{"formula": "elementary step SiClCH3(ad) → CH3(ad) + SiCl(ad) on TiSi(210) terminated by Si atoms (axis order b < c < a)", "xc": "harmonic transition-state theory on optB88-vdW//rev-vdW-DF2", "remark": "the same calculation in rev-vdW-DF2 missed its lab check on barriers", "log10 of the forward rate constant in s⁻¹ at 200 °C": 0.6, "log10 of the forward rate constant in s⁻¹ at 300 °C": 2.8, "log10 of the forward rate constant in s⁻¹ at 400 °C": 4.3, "common logarithm of the rate constant of the back reaction in s⁻¹ per site, at 300 °C and unit coverages": 9.4}
{"formula": "hydroxylated α-cristobalite SiO2(101) (single silanols, 4.9 OH/nm²)", "case": "F atom (bonded to Al; accepting 2 H bonds from O) of intact adsorbed AlMe2F, at a coverage of 0.61/nm²", "xc": "r2SCAN ΔSCF on r2SCAN+rVV10 geometries", "remark": "not checked against measurements", "core-level F 1s binding-energy shift (relative to F bonded to Al in gaseous AlMe2F) [eV]": -0.18, "initial-state part of the F 1s shift (relative to F bonded to Al in gaseous AlMe2F) [eV]": 0.87, "final-state (screening) part of the F 1s shift (relative to F bonded to Al in gaseous AlMe2F) [eV]": -1.05}
{"formula": "CsCl-type RuAl", "case": "Ge_Ru", "xc": "RPBE", "remark": "not checked against measurements", "trace of the relaxation volume tensor [Å³]": 3.8, "biaxial strain coefficient of the formation energy, (001) plane, tensile strain positive [meV/%]": -49, "strain derivative of the defect formation energy under uniaxial tension along [100] [meV/%]": -17}
{"formula": "diamond (111) face with all top-layer carbon atoms singly terminated by hydrogen", "case": "band of the Mo-Cl stretch of Cl bonded to Mo (mixed with the skeletal bend at Mo bonded to C, Cl and two O; one mode per cell) at the reacting site after the step C-H* + MoO2Cl2 → C-MoO2Cl* + HCl, 0.9 nm² surface cell", "xc": "r2SCAN+rVV10", "remark": "the product may have lower forms", "average length of the stretching bonds [angstrom]": 2.286, "bond-parallel Cartesian force constant k_∥ between the two bonded atoms [eV/Å²]": 14.2, "weight of the assigned motion in the band [%]": 70}
{"formula": "gas-phase reaction GeMe3(hfac) → GeMe3 + hfac", "case": "hfac: hexafluoroacetylacetonato", "xc": "a collision-limit estimate on r2SCAN-D4//PBE0-D3(BJ)", "remark": "not checked against measurements", "log10 of the upper-bound first-order rate constant (s⁻¹) in the high-pressure limit at 200 °C": -18.8, "log10 of the upper-bound first-order rate constant (s⁻¹) in the high-pressure limit at 300 °C": -11.9, "log10 of the upper-bound first-order rate constant (s⁻¹) in the high-pressure limit at 400 °C": -7.1}
{"formula": "the reaction TiCl* → Ti* + Cl* on Si/Ti-terminated C54-TiSi2(131) (axes a < b < c)", "xc": "rev-vdW-DF2", "remark": "this method puts whole depositions too far uphill", "reaction energy E_rxn, non-interacting separate adsorbates [eV]": 0.63}
{"formula": "substitutional chlorine impurity (Cl_O) in an amorphous oxide of In and Ga in the atomic ratio 1:1", "case": "per-site values, averaged", "xc": "HSE", "remark": "a learned potential made the glass; not checked against measurements", "reaction energy for filling the oxygen vacancy with ½Cl2 (charge state +2 → +1, Fermi level at the CBM, negative if favorable) [eV]": -1.80}
{"formula": "2H-MoS2", "sg": "P63/mmc, #194", "case": "Ti_Mo–C_S pair, 2H polytype, at the measured lattice, charge -1, Cs symmetry, local vibrational mode: the 2nd highest of 3", "xc": "GGA-PBEsol", "harmonic wavenumber [cm^-1]": 621}
{"formula": "GaSb", "case": "C_i", "xc": "DD-RSH-CAM", "remark": "an unsure finite-size correction; a lower state may be missing; spin-orbit coupling matters here, and is left out; not converged with the cell's size; this method missed its lab check", "acceptor ionization energy (0/-1) [eV]": 0.69, "(0/-1) CTL below the CBM [eV]": 0.33}
{"formula": "freestanding (110)-oriented film of rocksalt GaN (Fm-3m, 10 cation layers thick)", "case": "uncovered surfaces", "xc": "one-shot HSE06 on r2SCAN+rVV10 orbitals and geometries", "remark": "not checked against measurements; it may have no barrier to the lower form; only metastable", "surface energy (mean of both faces) [J/m2]": 2.07, "energy difference ΔE relative to the bulk P63mc wurtzite polymorph [meV per cation]": 1297.2}
{"formula": "gas-phase dissociative ionization e⁻ + MgH(OMe) → MgH + OCH3⁺ (rearranged) + 2 e⁻", "xc": "r2SCAN-D4//ωB97X-D3(BJ)", "remark": "not checked against measurements", "thermodynamic energy threshold E_thr at 0 K [eV]": 11.31}
{"formula": "amorphous TiO2 with 4.1 OH/nm²", "case": "reaction O-H* + Si(nPr)(OMe)3 → O-Si(nPr)(OMe)2* + MeOH (Si(nPr)(OMe)3 = trimethoxy(propyl)silane), surface cell area 1.46 nm²", "xc": "rev-vdW-DF2//r2SCAN+rVV10", "remark": "not checked against measurements; one patch of a glass that a learned potential made", "energy change of reaction from isolated reactants to adsorbed products [eV]": -0.57, "reaction energy from the separated reactants to the separated products [eV]": -0.19, "overall reaction energy, separated reactants to separated products (annealed surface) [eV]": -0.39, "desorption energy of the gaseous by-product [eV]": 0.38}
{"formula": "rutile TiO2 with 4 Y for Ti and 2 O vacancies in 8 formula units", "case": "lowest arrangement found, stress-free, space group P1, the ideal rutile cell's axes a ≤ b", "xc": "GGA-PBEsol", "remark": "not checked against measurements; the rutile cell is probably only metastable; undoped rutile TiO2 comes out much too soft; includes local shifts around the defects", "avg. Ti polar shift ∥ a [angstrom]": 0.115, "average polar displacement of Ti along b [angstrom]": 0.268, "average Ti polar off-centering along c [angstrom]": 0.035, "ionic polarisation using formal charges [μC cm⁻²]": 29.9}
{"formula": "orthorhombic ScGe2", "sg": "Cmcm, #63", "case": "(100)-oriented single crystal, current in the (100) plane at 90° to [001], completely diffuse boundary scattering at the surfaces", "xc": "r2SCAN + a Boltzmann size-effect model", "remark": "not checked against measurements; its bulk resistivity comes from a calculation that missed its lab check", "electrical resistivity at T = 295 K for a square cross-section interconnect line with 5 nm width [micro-ohm cm]": 74.8, "electrical resistivity at T = 295 K for a square cross-section interconnect line with 10 nm width [micro-ohm cm]": 52.2, "electrical resistivity at T = 295 K for a square cross-section interconnect line with 20 nm width [micro-ohm cm]": 41.1}
{"formula": "gas-phase dissociative electron attachment e⁻ + TaCl4(OPh) → TaCl3(OPh)⁻ + Cl", "xc": "ωB97M-V//ωB97X-D3(BJ)", "remark": "not checked against measurements; far from the other functionals; spin-contaminated", "thermodynamic energy threshold E_thr at 0 K [eV]": 1.94}
{"formula": "gaseous tris(dimethylamido)aluminium dimer ([Al(NMe2)3]2)", "case": "C atom (bonded to 3 H and N; C-N 1.44 Å; one of 8 alike), isolated molecule", "xc": "PBEsol ΔSCF on r2SCAN+rVV10 geometries", "remark": "its lab check passed, but lacked some of these elements", "vacuum-referenced C 1s core-level binding energy calibrated against one experimental peak [eV]": 290.78, "C 1s chemical shift referenced to the carbon atom bonded to 4 H in the free CH4 molecule [eV]": -0.06}